| Formula | Space group | Case | Method | Calculated min. direct gap [eV] |
|---|---|---|---|---|
| Ag2HgCl2Br2 | C2 | +1.12% shear strain between [001] and [010] | PBEsol | 1.117 |